DFT results

With PBE, we obtain for Cd<sub>7</sub>Se<sub>2</sub>Te<sub>5</sub> in R3m, No. 160 a formation energy of -0.5 eV per atom.
With r2SCAN+D3(BJ)-ATM, we obtain for ordered ZnS<sub>0.75</sub>Se<sub>0.25</sub> in P3m1, No. 156 a formation energy of -1.0 eV per atom.